1. monoclinic ordered MoS0.25Se1.5Te0.25 (space group No. 6), neutral Mo vacancy defect (Vac_Mo) (site 4 of 4), supercell size: 24 atoms: r²SCAN+D3(BJ) (remark: doubtful: the cell, or its vacuum, may be too small for this result) computed gap between filled and empty levels 0.066 eV